First-principles data

crystal  space group  theory  bare conduction-electron plasma energy E_p [eV]  lowest unscreened intraband plasma energy over electric-field directions [eV]  energy of the lowest plasmon mode [eV]  width of the transparency window above the plasmon [eV]  opaque-surface solar absorptance α_sol [%]  fraction of daylight transmitted by a 10-nm-thick film [%]
CuGe2SiP4  I-42m  r2SCAN  3.76  3.23  1.30  0.00  59  40